DFT results

Within HSE06-D3(BJ)//r2SCAN+rVV10 with a ωB97M-V cluster correction, the etch step (*O)2SiF2 + HF(g) + NH3(g) → (*O)SiF3 + *OH + NH3(g) (HF breaking the Si-O back bond, with NH3 as the proton's relay) on a-SiO2 with 4.1 F atoms/nm² (Si site with initial bond lengths Si-F 1.56, 1.58 Å and Si-O 1.60, 1.61 Å, breaking the 1.61 Å bond, 1.45 nm² cell) (remark: not checked against measurements; a lower adsorbed state, with the proton already passed, may exist; one patch of a glass that a learned potential made; one site of one small amorphous model; the surface is metastable, as it has a lower form) is found to have a co-adsorption energy of both molecules before reaction (negative if bound) of -1.12 eV.